Computed values

According to PBEsol on r²SCAN+rVV10 geometries, a short-circuited Ru(0001)/ZrO2(111)/Ru(0001) capacitor with a polar Pca2_1 film (6 cation planes thick, hcp Ru strained to fit the film, abrupt single-domain model, polarization counted from cubic fluorite, with 1/2 O added and 1/2 H added for each outermost cation at its top interface, polarized toward the top interface) (remark: not checked against measurements; includes any change in the interface's reconstruction) has an interface hydroxylation energy vs. O2 and H2 at 0 K, without corrections of -3.30 eV per OH added.

At the PBEsol with a finer k-mesh on r²SCAN+rVV10 geometries level, a short-circuited IrO2(100)/Hf0.5Zr0.5O2(001)/IrO2(100) capacitor with a polar Pca2_1 film and O-terminated electrodes (8 cation planes thick, ordered alloy, rutile IrO2 strained to fit the film, abrupt single-domain model, polarization counted from cubic fluorite, with 1/2 O added and 1/2 H added for each outermost cation at its top interface, polarized toward the top interface) (remark: not checked against measurements; the reference film became distorted at an interface; includes any change in the interface's reconstruction) shows an interface hydroxylation energy vs. O2 and H2 at 0 K, without corrections of -2.31 eV per OH added.

According to RPBE on r²SCAN+rVV10 geometries, a short-circuited W(110)/HfO2(001)/W(110) capacitor with a polar Pca2_1 film (8 cation planes thick, bcc W strained to fit the film, abrupt single-domain model, polarization counted from cubic fluorite, with 1/2 O added and 1/2 H added for each outermost cation at its top interface, polarized away from the top interface) (remark: not checked against measurements; includes any change in the interface's reconstruction) has an interface hydroxylation energy vs. O2 and H2 at 0 K, without corrections of -3.63 eV per OH added.